PaVO₄F in #12; r2SCAN; principal component of the electric field gradient at the vanadium site -6.15 ×10²¹ V/m²; asymmetry parameter of the electric field gradient at V 0.51; absolute value of eQV_zz/h at the vanadium nucleus 7.73 MHz; max. NQR freq. (V) 1.61 MHz; principal component of the electric field gradient at the fluorine site 4.15 ×10²¹ V/m²; asymmetry parameter of the electric field gradient at F 0.18
Hg₃S₂ in #43; r2SCAN+rVV10; theoretical band-gap energy 1.67 eV